[r2SCAN] monoclinic CsHSO4: vibrational free energy (50 K) = 113 meV/atom, vibrational free energy (100 K) = 109 meV/atom, vibrational free energy (200 K) = 94 meV/atom, vibrational free energy (298 K) = 73 meV/atom, vibrational free energy (600 K) = -22 meV/atom, vibrational free energy (1000 K) = -195 meV/atom
[r2SCAN] PrAl3(BO3)4 (C2/c): vibrational free energy (50 K) = 108 meV/atom, vibrational free energy (100 K) = 107 meV/atom, vibrational free energy (200 K) = 103 meV/atom, vibrational free energy (298 K) = 93 meV/atom, vibrational free energy (600 K) = 35 meV/atom, vibrational free energy (1000 K) = -91 meV/atom
[r2SCAN] HfCuGe2 (P4/nmm): vibrational free energy (50 K) = 28 meV/atom, vibrational free energy (100 K) = 25 meV/atom, vibrational free energy (200 K) = 5 meV/atom, vibrational free energy (298 K) = -25 meV/atom, vibrational free energy (600 K) = -162 meV/atom, vibrational free energy (1000 K) = -403 meV/atom
[r2SCAN+U] CuNiO2 (C2/m): vibrational free energy (50 K) = 60 meV/atom, vibrational free energy (100 K) = 59 meV/atom, vibrational free energy (200 K) = 50 meV/atom, vibrational free energy (298 K) = 34 meV/atom, vibrational free energy (600 K) = -54 meV/atom, vibrational free energy (1000 K) = -227 meV/atom
[r2SCAN] Sr2PdSn2O8 (C2/m): vibrational free energy (50 K) = 64 meV/atom, vibrational free energy (100 K) = 63 meV/atom, vibrational free energy (200 K) = 53 meV/atom, vibrational free energy (298 K) = 36 meV/atom, vibrational free energy (600 K) = -52 meV/atom, vibrational free energy (1000 K) = -225 meV/atom
[r2SCAN+rVV10] Ag2ScAlTe4 (I-4): vibrational free energy (50 K) = 22 meV/atom, vibrational free energy (100 K) = 14 meV/atom, vibrational free energy (200 K) = -16 meV/atom, vibrational free energy (298 K) = -57 meV/atom, vibrational free energy (600 K) = -225 meV/atom, vibrational free energy (1000 K) = -508 meV/atom
[r2SCAN] aluminate sodalite Sr4Al6O12Se: vibrational free energy (50 K) = 74 meV/atom, vibrational free energy (100 K) = 72 meV/atom, vibrational free energy (200 K) = 61 meV/atom, vibrational free energy (298 K) = 43 meV/atom, vibrational free energy (600 K) = -47 meV/atom, vibrational free energy (1000 K) = -219 meV/atom
[r2SCAN] Ba(OCN)I (Pnma): vibrational free energy (50 K) = 74 meV/atom, vibrational free energy (100 K) = 69 meV/atom, vibrational free energy (200 K) = 48 meV/atom, vibrational free energy (298 K) = 19 meV/atom, vibrational free energy (600 K) = -107 meV/atom, vibrational free energy (1000 K) = -328 meV/atom